Simulation summary

At the r2SCAN+rVV10 level, a single Cu adatom on monolayer MoS2 under 3% of biaxial tension (remark: this method missed its lab check on barriers; may depend on the cell and k-mesh) shows a hopping diffusion barrier in the easiest direction of 0.445 eV.

At the r2SCAN+rVV10//rev-vdW-DF2 level, CH<sub>3</sub>CH(CH<sub>3</sub>)O on γ-phase TiAl(110) with Al termination (slab cell with a surface area of 1.37 nm²) (remark: not checked against measurements; the surface itself rearranges; the slab's lower magnetic state isn't used) shows a mean formation energy per adsorbate (5.1 per nm², against CH4(g), H2O(g) and H2(g)) of 1.19 eV and a mean formation energy per adsorbate (5.8 per nm², against CH4(g), H2O(g) and H2(g)) of 1.44 eV.

According to harmonic transition-state theory on rev-vdW-DF2, the reaction RuO(dmpd)* → RuO* + dmpd* on Ru(10-15) (dmpd: 2,4-dimethylpentadienyl) (remark: this method missed its lab check on barriers) has a log10 of the forward rate constant in s⁻¹ (200 °C) of 10.3, a log10 of the forward rate constant in s⁻¹ (300 °C) of 10.7, a log10 of the forward rate constant in s⁻¹ (400 °C) of 11.0 and a log10 of the backward rate constant in s⁻¹ (300 °C, per site at unit coverages) of 3.7.

According to HSE06, Se on O's site in InGaZnO4 in P2/m (with its cations ordered, on the O site with 1 Ga + 3 In neighbours at a mean 2.15 Å, net spin 1 μB at charge +3 and 0 μB at charge +2, in a metastable form at charge +2) (remark: it has rearranged away from the named sites; one charge is never the lowest (negative U); an unsure charge correction; such values missed their lab check) has a relaxation energy (charge +3, from the geometry of charge +2) of 0.95 eV and a relaxation energy (charge +2, from the geometry of charge +3) of 1.76 eV.

At the B3LYP-D4/C-PCM level, the second intermediate in the aqueous cleavage of the Ga-P bond of Ga(OH)2(H2O)-PH2 (a cluster model of GaP) by HF2⁻ (3 further explicit waters, etchant at 1 mol/L, a path on which the metal first binds the new group; at this point: with the bond whole and a new group other than water on the metal) shows a Ga-P distance (bond to the leaving group) of 2.707 Å, a Ga-F distance (new bond) of 1.844 Å and an angle between the new bond and the bond to the leaving group of 84 degrees.

According to harmonic transition-state theory on rev-vdW-DF2, the loss of one H atom from adsorbed CH<sub>3</sub>CH(CH<sub>3</sub>)OH to the Rh(111) surface, leaving CH<sub>3</sub>C(CH<sub>3</sub>)OH* and H*, at a CO precoverage of 9.9 per nm² (slab cell with a surface area of 1.01 nm²) (remark: this method missed its lab check on clean surfaces' barriers; the barrier may be too low, as DFT didn't follow the whole path; any barrier to entering the layer is left out; may be too fast, as any rise to the separated fragments isn't counted) has a log10 of the reaction probability per collision from the gas (300 °C, if the layer doesn't block it) of -3.5.

At the r2SCAN level, an O atom (bonded to 1 In, 1 Ga and 1 Zn at 1.96 to 2.14 Å) in amorphous In-Ga-Zn oxide (In:Ga:Zn = 1:1:2) (defect-free, quenched sample 3) (remark: such values missed their lab check; a learned potential made the glass) shows a quadrupole coupling C_Q of ¹⁷O of 4.50 MHz and a field-gradient asymmetry η of 0.27.

According to HSE06, a substitutional Ni impurity (Ni<sub>Si</sub>) in Si (net spin moment: 0 μB for charge 0, 1 μB for charge -1) (remark: the spin is unsure; such values missed their lab check) has a relaxation energy (charge 0, from the geometry of charge -1) of 0.15 eV, a Huang Rhys factor (charge 0, from the geometry of charge -1) of 8.5, an effective phonon energy (charge 0, along the 0/-1 configuration coordinate) of 17 meV, a relaxation energy (charge -1, from the geometry of charge 0) of 0.19 eV, a Huang Rhys factor (charge -1, from the geometry of charge 0) of 13 and an effective phonon energy (charge -1, along the 0/-1 configuration coordinate) of 15 meV.

According to LAK on r2SCAN geometries, the 96 O atoms in In-Ga-Zn oxide (amorphous, 1:3:2 metal atomic ratio) (defect-free, melt-quenched sample 2) (remark: such values missed their lab check; a learned potential made the glass) has a mean size of the quadrupole coupling C_Q of ¹⁷O (over all) of 4.01 MHz, a mean size of the quadrupole coupling C_Q of ¹⁷O (over the 67 bonded to 3 metals) of 4.61 MHz and a mean size of the quadrupole coupling C_Q of ¹⁷O (over the 29 bonded to 4 metals) of 2.63 MHz.

At the r2SCAN level, the Σ59 (3 3 10)[1-10] symmetric tilt grain boundary in bcc Ta (remark: may include another fault beside the boundary; may depend on the cell's size) shows a shortest Ta-Ta distance of 2.64 Å.

According to HSE06 on r2SCAN geometries, a Zn atom (neighbours O at 1.92, 1.94, 1.97 and 2.17 Å; nearest metal Ga at 2.91 Å; 2.41 Å from the defect) at interstitial H (charge +1; as a hydroxyl; nearest metals Zn at 2.3 Å, Zn at 2.4 Å, Ga at 2.5 Å, Zn at 2.5 Å and Zn at 2.6 Å) in a-GaZnO (Ga:Zn = 1:2) (remark: such values missed their lab check; a learned potential made the glass) has a quadrupole coupling C_Q of ⁶⁷Zn of 22.9 MHz and a field-gradient asymmetry η of 0.34.

According to r2SCAN + Landauer transport, the (21-34) twin boundary of HCP Os (remark: this method missed its lab check; may not be converged) has a specific resistance of 0.896 fΩ m², a mean electron reflection probability of 56.1 % and a Landauer conductance per area of 0.6255 ×10¹⁵ S/m².

At the rev-vdW-DF2//r2SCAN+rVV10 level, MoCl5 adsorbed on a full inhibitor layer of acetylacetone (enol) (bound by Hacac + OH* → C5H7O2* + H2O; 3.1 per nm²), less one molecule per cell, on amorphous Ta<sub>2</sub>O<sub>5</sub> with 4.7 OH/nm² (in-plane cell area 1.27 nm²) (remark: not checked against measurements; one patch of a glass that a learned potential made; the slab has a lower form) shows a molecular adsorption energy (negative if bound) of -1.24 eV.

At the rev-vdW-DF2 level, the reaction Al(CH3)2(Cp)* → Al(CH3)(Cp)* + CH3* on Al/Co-terminated CoAl(110) (remark: this method puts whole depositions too far uphill) shows a reaction energy (each species adsorbed separately) of -1.40 eV.

At the PBEsol level, the band of the symmetric C-H stretch of CH3 bonded to N (2 modes per cell) at the reacting site after the step O-H* + SiMe2(NMe2)2 → O-SiMe2(NMe2)* + HNMe2 on α-cristobalite SiO<sub>2</sub>(101) with a single-silanol density of 4.9 nm⁻² (1.6 nm² per periodic cell) (remark: such values missed their lab check in r2SCAN+rVV10; the product may have lower forms) shows a harmonic wavenumber (intensity-weighted mean) of 2912 cm-1.

According to transition-state theory on optB88-vdW//r2SCAN+rVV10, the reaction SiMe2(NMe2)2 → SiMe2(NMe2)* + NMe2* (SiMe2(NMe2)2 = bis(dimethylamino)dimethylsilane) on amorphous WO3 with 4.1 OH per nm² (a model of tungsten's native oxide) (1.46 nm² cell, gas at 10 Pa) (remark: r2SCAN+rVV10 missed its lab check on sticking probabilities; one patch of a glass that a learned potential made; with estimated vibrations) has a log10 of the rate constant of the reaction from the adsorbed state in s⁻¹ (250 °C) of 6.8.

At the HSE06 + one-dimensional multiphonon theory level, a substitutional Rh impurity at the Si site (Rh<sub>Si</sub>) in 4H-SiC (at the h site of Si, total magnetic moment 1 μ_B for q = 0 and 2 μ_B for q = -1) (remark: from an extrapolated curve; other routes probably dominate; such values missed their lab check badly, and real capture can be far faster) shows a direct multiphonon capture cross-section at 300 K (electron capture at charge 0) of 1.8e-17 cm², a direct multiphonon capture cross-section at 150 K (electron capture at charge 0) of 1.8e-17 cm², a direct multiphonon capture cross-section at 450 K (electron capture at charge 0) of 2.6e-17 cm², a direct multiphonon capture coefficient at 300 K (electron capture at charge 0) of 3.6e-10 cm³/s and an activation energy of the capture cross-section near 300 K (electron capture at charge 0) of 0.01 eV.

At the scalar-relativistic r2SCAN level, an isolated system of one neutral helium atom and one neutral xenon atom (screened-to-unscreened ratio of the internuclear potential, for the lowest state found) (remark: this method missed its lab check on noble gases' repulsion below 80 eV) shows a screening function (0.8 Å apart) of 0.0360, a screening function (0.9 Å apart) of 0.0273, a screening function (1 Å apart) of 0.0213, a screening function (1.1 Å apart) of 0.0170, a screening function (1.2 Å apart) of 0.0138 and a screening function (1.3 Å apart) of 0.0113.

At the optB88-vdW//r2SCAN+rVV10 level, RuO4 adsorbed on a full inhibitor layer of octylphosphonic acid (bound by OctPO3H2 + NH2* → PC8H18O3* + NH3; 4.3 per nm²), less one molecule per cell, on amorphous Si3N4 with 4.3 NH2 and 4.3 NH per nm² (1.16 nm² cell) (remark: not checked against measurements; one patch of a glass that a learned potential made; the reference layer relaxed to a lower form; the slab has a lower form) shows a molecular adsorption energy (negative if bound) of -0.46 eV.

At the LDA level, polar orthorhombic HfO<sub>2</sub> (space group Pca2_1) with 3.12% of the cations replaced by Ba and 6.25% by Nb (fully relaxed, one Hf<sub>29</sub>Nb<sub>2</sub>BaO<sub>64</sub> special quasirandom structure (SQS), single-domain, x_1 along the long axis and x_3 along P, with P referenced to fluorite) (remark: not checked against measurements) shows a piezoelectric constant d33 of -3.0 pm/V, a piezoelectric constant d31 of -2.2 pm/V, a piezoelectric constant d32 of -1.8 pm/V, a piezoelectric constant d15 of -1.5 pm/V, a piezoelectric constant d24 of 9.0 pm/V and a piezoelectric constant d33,f of a clamped film (along c) of -4.36 pm/V.

According to r2SCAN, a Zn atom (bonded to 4 O at 1.87 to 2.33 Å) in amorphous In-Zn oxide (In:Zn = 2:1) (defect-free, quenched sample 1) (remark: such values missed their lab check; a learned potential made the glass) has a quadrupole coupling C_Q of ⁶⁷Zn of 35.7 MHz and a field-gradient asymmetry η of 0.86.

At the one-shot HSE06 on r2SCAN+rVV10 orbitals and geometries level, a free-standing (111) film of 5 cation layers cut from polar orthorhombic (Pca21) Hf0.5Zr0.5O2 (polar axis c, Hf and Zr in alternate planes, at -1.5% biaxial strain, bare) (remark: not checked against measurements) shows an energy of the equally strained crystal that it was cut from relative to the bulk monoclinic (P21/c) phase without strain of 85.2 meV per cation.

At the r2SCAN on HSE06 geometries level, N in an interstitial position (N<sub>i</sub>) in β-Ga<sub>2</sub>O<sub>3</sub> (charge 0, spin 1/2, about C1 symmetry, nucleus: Ga with 1 N at 1.94 Å and 5 O at 1.95 to 2.15 Å, 1.94 Å from the atom with the most spin) shows a quadrupole coupling eQVzz/h of ⁶⁹Ga of -26.0 MHz and a net spin on the atom (in its Voronoi cell) of -0.004 electrons.

According to r2SCAN+rVV10, polar orthorhombic (Pca21) ZrO2 with Ce on 9.38% of the cation sites (stress-free, one quasi-random Zr29Ce3O64 cell) has a volume per cation site of 34.62 Å³ and a mean polar displacement of the anions from their fluorite sites of 0.270 Å.

At the CCSD(T)//ωB97X-D3(BJ) level, ion-pair production in the gas phase (e + GeCl<sub>3</sub>(NH<sub>2</sub>) → NH<sub>2</sub>⁺ + GeCl<sub>3</sub>⁻ + e) (remark: not checked against measurements) shows a thermochemical threshold energy at 0 K of 10.93 eV.

According to r2SCAN, an In atom (with a share of the trapped electrons; neighbours O at 2.12, 2.16, 2.16 and 2.16 Å; nearest metal Ga at 2.81 Å; 5.45 Å from the defect) at interstitial H (charge -1; as a hydroxyl; nearest metals In at 2.6 Å, Ga at 2.7 Å, In at 2.7 Å, In at 2.7 Å and In at 2.8 Å) in amorphous In-Ga-Zn oxide (In:Ga:Zn = 10:1:1) (remark: such values missed their lab check, which had only other elements; a learned potential made the glass; it may ionize in a larger cell; metals trap two of the electrons, and in HSE06 such forms are almost never as stable as charge +1) has a quadrupole coupling C_Q of ¹¹⁵In of -141 MHz and a field-gradient asymmetry η of 0.50.

At the r2SCAN level, an O atom (bonded to 2 Ga and 1 Zn; 3.21 Å from the defect) at interstitial H (charge +1; as a hydroxyl; nearest metals Zn at 2.5 Å, In at 2.6 Å, Ga at 2.6 Å, In at 2.7 Å and In at 3.0 Å) in In-Ga-Zn oxide (amorphous, 4:1:1 metal atomic ratio) (remark: not checked against measurements; a learned potential made the glass; without the cell's charged background, about 0.2 eV higher per unit of positive charge; with the core hole its sign may differ) shows an initial-state O 1s binding-energy shift (relative to its element's mean in the defect-free film) of -0.25 eV and an initial-state O 1s binding-energy shift (relative to the same atom without the defect) of -0.17 eV.

At the ωB97M-V//ωB97X-D3(BJ) level, gaseous Rh(C5Me5)(cod) (name: (1,5-cyclooctadiene)(pentamethylcyclopentadienyl)rhodium) shows a change in the cation's energy on relaxing from the neutral's geometry of -0.48 eV.

According to LDA + Landauer transport, Mn at the Σ27 (115)[1-10] symmetric tilt grain boundary in fcc Cu (substitutional at Cu site, 3.01 solute atoms/nm²) (remark: the same calculation in r2SCAN missed its lab check on pure metals' clean boundaries; may depend on the cell's size; what a magnetic solute adds depends strongly on the functional; may not be converged; the boundary changed form in its last relaxation) has a specific resistance of one spin channel alone (spin up) of 0.283 fΩ m² and a specific resistance of one spin channel alone (spin down) of 0.655 fΩ m².

At the r2SCAN+rVV10 level, TiCl4 adsorbed on amorphous Al2O3 with 7.2 OH per nm² (coverage 0.90 per nm², intact) (remark: one small patch, and a learned potential made the glass; the surface is metastable, as it has a lower form) shows a net Bader charge on the adsorbate of -0.14 e and a vacuum level shift on adsorption of 0.72 eV.

According to CCSD(T)//ωB97X-D3(BJ), the gas-phase dissociative electron attachment e⁻ + SiF2(NH3) → SiF(NH3)⁻ (as loosely held pieces) + F (remark: not checked against measurements) has a thermochemical threshold energy at 0 K of 6.18 eV.

At the r2SCAN level, an O atom (bonded to 1 In, 1 Ga and 2 Zn at 1.84 to 2.14 Å) in In-Ga-Zn oxide (amorphous, 1:4:1 metal atomic ratio) (defect-free, melt-quenched sample 2) (remark: such values missed their lab check; a learned potential made the glass) shows a quadrupole coupling C_Q of ¹⁷O of 3.13 MHz and a field-gradient asymmetry η of 0.72.